Simulation summary

| compound | space group | system | theory | cell volume per atom [Å³ per atom] |
|---|---|---|---|---|
| ordered Ge0.25Si0.75O2 | C2 | ε_biax = -1% in the (001) plane | rigid-ion Morse (force field) | 14.1 |
| cubic Sn3Y | - | uniaxial [111] strain of -1.2% | DFT-r2SCAN | 25.8 |
| PtIrW2 | Pmm2 | - | TPSS | 15.0 |
| AlB5P6 | Amm2 | - | PBE+D3(BJ) | 16.3 |